Calculated properties

With DFT (PBEsol), we obtain for Cd2Hg8SeS3Te6 (Pm) an enthalpy of mixing ΔH_mix from the R3m end members CdHg4Se2Te3 and CdHg4S2Te3 of -0.192 meV/atom.